compound  symmetry  theory  remark  Curie–Weiss temperature [K]
tetragonal PdCoV2  P4/mmm, No. 123  DFT (r2SCAN)  With all its spins parallel, the crystal lies 16 meV per spin above this order in r2SCAN, which is far less than in the model. So its spins don't follow the model, and none of these values can be relied on  -124
orthorhombic Pt2Sc7Te2  Imm2, No. 44  DFT (r2SCAN)  -  12
tetragonal AgMnY2C  P4/mmm, No. 123  DFT (r2SCAN)  -  375
monoclinic Mn2P3  C2/m, No. 12  DFT (r2SCAN)  -  66
hexagonal Al9MnMg  P63/mmc, No. 194  DFT (r2SCAN)  -  144
rhombohedral GaIn2CoLa6  R-3, No. 148  DFT (r2SCAN)  -  -131
Fe3Al9Si  P63/mmc  DFT (r2SCAN)  -  276
tetragonal Zn2Co2Cr  I4/mmm, No. 139  DFT (r2SCAN)  -  246
orthorhombic Ga4Co5La2  Fmmm, No. 69  DFT (r2SCAN)  -  161
hexagonal Al9Mn3Ge  P63/mmc, No. 194  DFT (r2SCAN)  With all its spins parallel, the crystal lies 3.6 meV per spin above this order in r2SCAN, which is far more than in the model. So its spins don't follow the model, and none of these values can be relied on  842
monoclinic Mn4TlO8  C2/m, No. 12  DFT (r2SCAN)  -  7.2
orthorhombic CdGdRbTe3  Cmcm, No. 63  r2SCAN+rVV10  -  -5.8